Calculated properties

| crystal | case | method | remark | result |
|---|---|---|---|---|
| reaction Ni(Cp)* + H* → Ni* + CpH* on Al/Ni-terminated NiAl(110) | - | harmonic transition-state theory on r2SCAN+rVV10//rev-vdW-DF2 | the same calculation in rev-vdW-DF2 missed its lab check on barriers; the saddle is only one stage's, and another may be higher; DFT didn't follow the whole path | log10 of the forward rate constant in s⁻¹ at 200 °C, per site at unit coverages -18.8; log10 of the forward rate constant in s⁻¹ at 300 °C, per site at unit coverages -13.4; log10 of the forward rate constant in s⁻¹ at 400 °C, per site at unit coverages -9.6; log10(k_rev/s⁻¹) at 300 °C, per site at unit coverages 4.5 |
| H2O* + I* -> HI* + OH* on Ir (111) | - | harmonic transition-state theory on rev-vdW-DF2 | this method missed its lab check on barriers | log10 of the forward rate constant in s⁻¹ at 200 °C, per site at unit coverages -8.9; log10 of the forward rate constant in s⁻¹ at 300 °C, per site at unit coverages -5.2; log10 of the forward rate constant in s⁻¹ at 400 °C, per site at unit coverages -2.7; log10(k_rev/s⁻¹) at 300 °C, per site at unit coverages 11.7 |
| the reaction Al(C2H5)3* + TiCl4* → Al(C2H5)3Cl* + TiCl3* on Al-terminated γ-TiAl(110) | - | harmonic transition-state theory on rev-vdW-DF2 | this method missed its lab check on barriers | log10 of the forward rate constant in s⁻¹ at 200 °C, per site at unit coverages 2.1; log10 of the forward rate constant in s⁻¹ at 300 °C, per site at unit coverages 4.1; log10 of the forward rate constant in s⁻¹ at 400 °C, per site at unit coverages 5.5; log10(k_rev/s⁻¹) at 300 °C, per site at unit coverages 6.5 |
| dissociation of adsorbed N2H4 into 2 adsorbed NH2 on Mo(110) at an O precoverage of 10.7 nm⁻² | lateral cell area: 1.12 nm² | harmonic transition-state theory on optB88-vdW//rev-vdW-DF2 | the same calculation in rev-vdW-DF2 missed its lab check on clean surfaces' barriers; the layer has a lower arrangement that the search missed | log10 k_fwd (s⁻¹) at 200 °C 5.5; log10 k_fwd (s⁻¹) at 300 °C 6.9; log10 k_fwd (s⁻¹) at 400 °C 7.9; log10(k_rev/s⁻¹) at 300 °C, per site at unit coverages -13.6 |
| the reaction Al(C2H5)2I* → Al(C2H5)2* + I* on Al-terminated Al3Ti(110) | - | harmonic transition-state theory on rev-vdW-DF2 | this method missed its lab check on barriers | log10 k_fwd (s⁻¹) at 200 °C 11.6; log10 k_fwd (s⁻¹) at 300 °C 11.7; log10 k_fwd (s⁻¹) at 400 °C 11.7; log10(k_rev/s⁻¹) at 300 °C, per site at unit coverages 9.9; log10 of the reactive sticking coefficient at 300 °C 0.0 |
| N2H4* + O* -> NH2NH* + OH* on Ru (0001) | - | harmonic transition-state theory on RPBE//rev-vdW-DF2 | - | log10 of the forward rate constant in s⁻¹ at 200 °C, per site at unit coverages 8.1; log10 of the forward rate constant in s⁻¹ at 300 °C, per site at unit coverages 8.9; log10 of the forward rate constant in s⁻¹ at 400 °C, per site at unit coverages 9.4; log10(k_rev/s⁻¹) at 300 °C, per site at unit coverages 9.1 |
| loss of one Br atom from adsorbed SiBr2 to the surface, forming SiBr* and Br*, on Si-terminated MoSi2(112) in the tetragonal phase | - | harmonic transition-state theory on optB88-vdW//rev-vdW-DF2 | the same calculation in rev-vdW-DF2 missed its lab check on barriers | log10 k_fwd (s⁻¹) at 200 °C 10.4; log10 k_fwd (s⁻¹) at 300 °C 10.7; log10 k_fwd (s⁻¹) at 400 °C 11.0; log10 of the reactive sticking coefficient at 300 °C 0.0 |
| CF3CHO(a) → CF3CO(a) + H(a) on the Rh(211) facet | - | harmonic transition-state theory on RPBE//rev-vdW-DF2 | - | log10 k_fwd (s⁻¹) at 200 °C 11.0; log10 k_fwd (s⁻¹) at 300 °C 11.4; log10 k_fwd (s⁻¹) at 400 °C 11.7; log10(k_rev/s⁻¹) at 300 °C, per site at unit coverages 9.2; log10 of the reactive sticking coefficient at 300 °C -0.6 |
| splitting of CoH(PF3)* into CoH* and PF3* on the CoSi2(111) surface with silicon as the outermost layer | - | harmonic transition-state theory on r2SCAN+rVV10//rev-vdW-DF2 | the same calculation in rev-vdW-DF2 missed its lab check on barriers; the barrier may be too low, as DFT didn't follow the whole path | log10 k_fwd (s⁻¹) at 200 °C -4.8; log10 k_fwd (s⁻¹) at 300 °C -1.5; log10 k_fwd (s⁻¹) at 400 °C 0.8; log10(k_rev/s⁻¹) at 300 °C, per site at unit coverages 1.7 |
| the reaction cyclo[CCHCHCHCH]* → CHCHCHCHC* on Si-terminated C54-TiSi2(111) | - | harmonic transition-state theory on optB88-vdW//rev-vdW-DF2 | the same calculation in rev-vdW-DF2 missed its lab check on barriers; the surface itself rearranges | log10 k_fwd (s⁻¹) at 200 °C -0.8; log10 k_fwd (s⁻¹) at 300 °C 1.7; log10 k_fwd (s⁻¹) at 400 °C 3.5; base-10 logarithm of the reverse reaction rate constant in s⁻¹ at 300 °C -0.5 |
| the reaction Ti(NH2)F2* → Ti(HF)(NH)F* on N/Ti-terminated TiN(100) | - | harmonic transition-state theory on optB88-vdW//rev-vdW-DF2 | the same calculation in rev-vdW-DF2 missed its lab check on barriers; only an estimate, as no saddle converged | log10 k_fwd (s⁻¹) at 200 °C -9.8; log10 k_fwd (s⁻¹) at 300 °C -5.6; log10 k_fwd (s⁻¹) at 400 °C -2.6; base-10 logarithm of the reverse reaction rate constant in s⁻¹ at 300 °C 12.6 |
| reaction Ti(CH3NCH2)(N(CH3)2)* → Ti(N(CH3)2)* + CH3NCH2* on Si-terminated TiSi(210) (axes b < c < a) | - | harmonic transition-state theory on rev-vdW-DF2 | this method missed its lab check on barriers; the saddle has no imaginary mode on a rigid slab | log10 k_fwd (s⁻¹) at 200 °C -1.3; log10 k_fwd (s⁻¹) at 300 °C 1.2; log10 k_fwd (s⁻¹) at 400 °C 3.0; log10(k_rev/s⁻¹) at 300 °C, per site at unit coverages 10.0 |
| the reaction CH2C* → CH2* + C* on Si-terminated Mo3Si(110) | - | harmonic transition-state theory on r2SCAN+rVV10//rev-vdW-DF2 | the same calculation in rev-vdW-DF2 missed its lab check on barriers | log10 k_fwd (s⁻¹) at 200 °C -5.5; log10 k_fwd (s⁻¹) at 300 °C -2.2; log10 k_fwd (s⁻¹) at 400 °C 0.1; log10(k_rev/s⁻¹) at 300 °C, per site at unit coverages 7.2 |
| the reaction HCOOH* → COOH* + H* on Cu(111) | - | harmonic transition-state theory on optB88-vdW//rev-vdW-DF2 | the same calculation in rev-vdW-DF2 missed its lab check on barriers | log10 k_fwd (s⁻¹) at 200 °C 0.7; log10 k_fwd (s⁻¹) at 300 °C 2.7; log10 k_fwd (s⁻¹) at 400 °C 4.2; log10(k_rev/s⁻¹) at 300 °C, per site at unit coverages 6.4; log10 of the reactive sticking coefficient at 300 °C -9.4 |
| splitting of CH2CH* into CH2* + CH* on the mixed aluminum/iridium-terminated IrAl(110) surface | - | harmonic transition-state theory on r2SCAN+rVV10//rev-vdW-DF2 | the same calculation in rev-vdW-DF2 missed its lab check on barriers | log10 k_fwd (s⁻¹) at 200 °C -2.0; log10 k_fwd (s⁻¹) at 300 °C 0.6; log10 k_fwd (s⁻¹) at 400 °C 2.5; log10(k_rev/s⁻¹) at 300 °C, per site at unit coverages 5.8 |
| the reaction SiHCH2CHCH2* → CH2CHCH2* + SiH* on Ni-terminated δ-Ni2Si(100) (axes b < a < c) | - | harmonic transition-state theory on optB88-vdW//rev-vdW-DF2 | the same calculation in rev-vdW-DF2 missed its lab check on barriers | log10 k_fwd (s⁻¹) at 200 °C 5.5; log10 k_fwd (s⁻¹) at 300 °C 6.8; log10 k_fwd (s⁻¹) at 400 °C 7.8; log10(k_rev/s⁻¹) at 300 °C, per site at unit coverages 6.6 |
| elementary step Al(C2H5)3I* → Al(C2H5)3* + I* at the Al/Sc-terminated (111) surface of Al3Sc | - | harmonic transition-state theory on r2SCAN+rVV10//rev-vdW-DF2 | the same calculation in rev-vdW-DF2 missed its lab check on barriers | log10 k_fwd (s⁻¹) at 200 °C 10.9; log10 k_fwd (s⁻¹) at 300 °C 11.1; log10 k_fwd (s⁻¹) at 400 °C 11.2; log10(k_rev/s⁻¹) at 300 °C, per site at unit coverages 7.5 |
| reaction chain-C6* → 2 CCC* on Co/Si-terminated CoSi(100) | chain-C6: a chain of bare carbon atoms | harmonic transition-state theory on r2SCAN+rVV10//rev-vdW-DF2 | the same calculation in rev-vdW-DF2 missed its lab check on barriers; the barrier may be far too high, as the path may not begin at the reactant's lowest pose; the slab's lower magnetic state isn't used | log10 k_fwd (s⁻¹) at 200 °C -3.9; log10 k_fwd (s⁻¹) at 300 °C -1.1; log10 k_fwd (s⁻¹) at 400 °C 0.9; log10(k_rev/s⁻¹) at 300 °C, per site at unit coverages -1.3 |
| Ni(CH2CHCH2)2(a) → Ni(CH2CHCH2)(CH2CHCH)(a) + H(a) on the Ni(111) facet | - | harmonic transition-state theory on rev-vdW-DF2 | this method missed its lab check on barriers; it probably has a faster way to split | log10 k_fwd (s⁻¹) at 200 °C 9.0; log10 k_fwd (s⁻¹) at 300 °C 9.7; log10 k_fwd (s⁻¹) at 400 °C 10.3; log10(k_rev/s⁻¹) at 300 °C, per site at unit coverages 4.5; log10 of the reactive sticking coefficient at 300 °C 0.0 |
| reaction SiCl2* → SiCl* + Cl* on Ni/Si-terminated NiSi(111) precovered with 3.5 Cl per nm² | in-plane cell area 1.16 nm² | harmonic transition-state theory on optB88-vdW//rev-vdW-DF2 | the same calculation in rev-vdW-DF2 missed its lab check on clean surfaces' barriers; the saddle has no imaginary mode on a rigid slab; the surface itself rearranges; the layer rearranges into a higher form than its reference, and a lower one may exist | log10 k_fwd (s⁻¹) at 200 °C 7.8; log10 k_fwd (s⁻¹) at 300 °C 8.6; log10 k_fwd (s⁻¹) at 400 °C 9.1; log10(k_rev/s⁻¹) at 300 °C, per site at unit coverages 3.5 |
| the reaction MoO(NH)Cl2* → MoO(NH)Cl* + Cl* on Mo/N-terminated β-Mo2N(001) | - | harmonic transition-state theory on optB88-vdW//rev-vdW-DF2 | the same calculation in rev-vdW-DF2 missed its lab check on barriers; the program warned about an electronic state | log10 k_fwd (s⁻¹) at 200 °C 9.3; log10 k_fwd (s⁻¹) at 300 °C 9.9; log10 k_fwd (s⁻¹) at 400 °C 10.4; log10(k_rev/s⁻¹) at 300 °C, per site at unit coverages 12.0 |
| the reaction CH2N* → CH2* + N* on Al/Rh-terminated RhAl(110) | - | harmonic transition-state theory on rev-vdW-DF2 | this method missed its lab check on barriers | log10 k_fwd (s⁻¹) at 200 °C -9.1; log10 k_fwd (s⁻¹) at 300 °C -5.2; log10 k_fwd (s⁻¹) at 400 °C -2.4; log10(k_rev/s⁻¹) at 300 °C, per site at unit coverages 2.5 |
| elementary step CH2CCH2* → CH2CCH* + H* on the Si-terminated (011) surface of MnP-type RhSi (axes b < a < c) | - | harmonic transition-state theory on rev-vdW-DF2 | this method missed its lab check on barriers | log10 k_fwd (s⁻¹) at 200 °C 3.2; log10 k_fwd (s⁻¹) at 300 °C 5.0; log10 k_fwd (s⁻¹) at 400 °C 6.2; log10(k_rev/s⁻¹) at 300 °C, per site at unit coverages 7.5; log10 of the reactive sticking coefficient at 300 °C 0.0 |